Calculated properties

A Co-on-Ni substitution in V-Pt-Ni compound V6PtNi [Pm-3] (on 1 of 4 sublattice sites) was studied in SCAN+rVV10, where its DOS within ~0.4 eV of EF equals 1.135 states/eV per atom.
Within PET-OMat-S (machine-learned potential), Zn4Ca4AsP3H4 [Cm] is found to have an aggregate shear-wave velocity VS of 3.433 km/s and a Debye temperature from elastic constants of 437.1 K.
hcp elemental barium(0001) (thickness t = 10.7 Å) was studied in DFT (LDA), where its specific surface energy equals 0.4 J/m2.
Within DFT (r2SCAN), the neutral Ge vacancy (site 5 of 8) in Sn7SiGe8 [Cm] (48-atom simulation cell) (remark: doubtful: a label or description may not fit the structure that was computed) is found to have an average displacement of first-nearest-neighbor atoms away from the defect site of -0.547 Å.